Crystal & Space group & Functional & Result \\
\hline
TiNb$_{4}$ & I4/mmm & PBE & ΔE$_{f}$ 0.03 eV per atom \\
BeGaBS$_{4}$ & I$\bar{4}$ & HSEsol & computed E$_{g}$^dir 3.21 eV; ρ 3.24 g/cm³; formation energy ΔE$_{cp}$ relative to the most competing phases 26 meV atom⁻¹ \\
Co$_{2}$Rh$_{4}$ZnGa & R$\bar{3}$m & PBE & largest site-resolved magnetic moment 2.11 μ_B; magnetization 0.72 T; absolute spin polarisation at the Fermi level 84 %; energy gain of the FM state over the most stable alternative spin configuration 34 meV per magnetic atom \\
Be$_{2}$(PO$_{4}$)F & P2$_{1}$ & r2SCAN & ρ 2.65 g/cm³; E$_{coh}$ 5.73 eV per atom \\